First-principles data

Q: What does rSCAN give for the InCl (001) surface (space group #63) (11.2 Å slab) (remark: doubtful: it includes the strain energy of another functional's geometry)?
A: The γ<sub>surf</sub> is 0.14 J m⁻².

As measured, the (110) surface of GaP (F-43m) has a surface energy of 1.9 J/m² (zinc-blende, (110) face).
Q: What does LDA give for the (110) surface of zinc-blende GaP (space group F-43m) (7.7 Å film) (remark: doubtful: it includes the strain energy of another functional's geometry)?
A: The γ<sub>surf</sub> is 1.00 J m⁻².

Q: What does PBE give for the Na<sub>2</sub>TaNbO<sub>6</sub> (11-20) surface (space group #148) (8.2 Å slab) (remark: doubtful: it includes the strain energy of another functional's geometry)?
A: The γ<sub>surf</sub> is 1.04 J m⁻².

Q: What does revPBE give for the (001) surface of fcc Ir (space group Fm-3m) (21.1 Å film)?
A: The γ<sub>surf</sub> is 2.61 J m⁻².

Q: What does PET-OMAD-S (machine-learned potential) give for the HfSiC<sub>2</sub> (11-20) surface (space group #156) (10.1 Å slab)?
A: The γ<sub>surf</sub> is 1.33 J m⁻².

Task: estimate the MACE-MPA-0 (machine-learned potential) result for the (11-20) surface of InAlAsSb (space group R3m) (7.9 Å film).
Answer: γ<sub>surf</sub> 0.25 J m⁻²

Q: What does PBE give for the monoclinic GaAlO<sub>3</sub> (001) surface (space group #12) (11.1 Å slab) (remark: doubtful: it includes the strain energy of another functional's geometry)?
A: The γ<sub>surf</sub> is 1.31 J m⁻².

Task: estimate the PBE result for the CaCuP (11-20) surface (space group #194) (6.1 Å slab).
Answer: γ<sub>surf</sub> 1.12 J m⁻²

Task: estimate the PBEsol result for the rutile VO<sub>2</sub> (001) surface (7.1 Å slab) (remark: doubtful: it includes the strain energy of another functional's geometry).
Answer: γ<sub>surf</sub> 1.43 J m⁻²

Q: What does PW91 give for the (101) surface of WMoSi4 (space group P4/mmm) (5.9 Å film) (remark: doubtful: it includes the strain energy of another functional's geometry)?
A: The γ<sub>surf</sub> is 2.15 J m⁻².

Q: What does MACE-MPA-0+D3(BJ) (machine-learned potential) give for the Ge<sub>2</sub>N<sub>2</sub>O (010) surface (space group #36) (8.7 Å slab)?
A: The γ<sub>surf</sub> is 1.67 J m⁻².

Q: What does PBEsol give for the Y<sub>3</sub>Si<sub>2</sub>I (11-20) surface (space group #164) (6.2 Å slab)?
A: The γ<sub>surf</sub> is 1.28 J m⁻².

Task: estimate the PW91 result for the AgAl<sub>5</sub> (100) surface (space group #12) (7.1 Å slab) (remark: doubtful: it includes the strain energy of another functional's geometry).
Answer: γ<sub>surf</sub> 0.75 J m⁻²

Task: estimate the RPBE result for the (110) surface of Fe4Ni3 (space group C2/m) (3.9 Å film) (remark: doubtful: it includes the strain energy of another functional's geometry).
Answer: γ<sub>surf</sub> 2.28 J m⁻²

Task: estimate the MACE-MPA-0 (machine-learned potential) result for the CoNiAl<sub>2</sub> (110) surface (space group #123) (6.0 Å slab).
Answer: γ<sub>surf</sub> 1.78 J m⁻²

Task: estimate the PBEsol result for the (100) surface of rutile GeO2 (space group P42/mnm) (4.4 Å film).
Answer: γ<sub>surf</sub> 1.07 J m⁻²

Q: What does PBE give for the (11-20) surface of PdNiBiSb (space group P3m1) (6.2 Å film)?
A: The γ<sub>surf</sub> is 0.78 J m⁻².

Task: estimate the PBE result for the Ru<sub>2</sub>PtNi (110) surface (space group #99) (3.8 Å slab).
Answer: γ<sub>surf</sub> 2.40 J m⁻²

Task: estimate the MACE-MPA-0 (machine-learned potential) result for the Cd<sub>2</sub>PCl (11-20) surface (space group #160) (8.6 Å slab).
Answer: γ<sub>surf</sub> 0.14 J m⁻²

Q: What does PBE give for the TaNbAsP (11-20) surface (space group #156) (10.1 Å slab)?
A: The γ<sub>surf</sub> is 2.17 J m⁻².

Task: estimate the SevenNet-l3i5+D3(BJ) (machine-learned potential) result for the (010) surface of Ba2LaNbO6 (space group C2/m) (6.1 Å film).
Answer: γ<sub>surf</sub> 1.04 J m⁻²

Q: What does LDA give for the rutile OsO<sub>2</sub> (001) surface (11.2 Å slab) (remark: doubtful: it includes the strain energy of another functional's geometry)?
A: The γ<sub>surf</sub> is 2.50 J m⁻².

Task: estimate the PET-OMat-S (machine-learned potential) result for the TaW<sub>2</sub> (001) surface (space group #69) (6.7 Å slab).
Answer: γ<sub>surf</sub> 3.23 J m⁻²

Task: estimate the MACE-MPA-0 (machine-learned potential) result for the (11-20) surface of Ga5P2As3 (space group R3m) (3.9 Å film).
Answer: γ<sub>surf</sub> 0.57 J m⁻²

Task: estimate the PBEsol result for the LiGe (001) surface (space group #141) (22.9 Å slab).
Answer: γ<sub>surf</sub> 0.50 J m⁻²

Task: estimate the SCAN result for the ordered CdS<sub>0.2</sub>Te<sub>0.8</sub> (11-20) surface (space group #160) (9.2 Å slab) (remark: doubtful: it includes the strain energy of another functional's geometry).
Answer: γ<sub>surf</sub> 0.25 J m⁻²

Task: estimate the PBEsol result for the (001) surface of PtPdSe4 (space group P21/c) (8.9 Å film).
Answer: γ<sub>surf</sub> 0.59 J m⁻²

Task: estimate the PBEsol result for the GdFeO3-type BaZrS<sub>3</sub> (100) surface (10.8 Å slab) (remark: doubtful: it includes the strain energy of another functional's geometry).
Answer: γ<sub>surf</sub> 0.61 J m⁻²

Task: estimate the PBEsol result for the NiCu (100) surface (space group #12) (13.6 Å slab).
Answer: γ<sub>surf</sub> 2.35 J m⁻²

Q: What does LDA give for the (11-20) surface of Tl2VCS (space group P-6m2) (6.8 Å film)?
A: The γ<sub>surf</sub> is 0.43 J m⁻².

Q: What does PBEsol give for the InGa<sub>2</sub>Al<sub>2</sub>As<sub>5</sub> (100) surface (space group #119) (8.1 Å slab)?
A: The γ<sub>surf</sub> is 0.68 J m⁻².

Q: What does PBEsol give for the CdGePAs (11-20) surface (space group #160) (8.1 Å slab)?
A: The γ<sub>surf</sub> is 0.31 J m⁻².